Computed values

ZrTiCl₅F (I4mm); vdW-DF-C09 (remark: not the ground state; doubtful: it includes the strain energy of another functional's geometry); energy of mixing from ZrTiF6 and ZrTiCl6 in the Fm-3m structure 22.01 meV/atom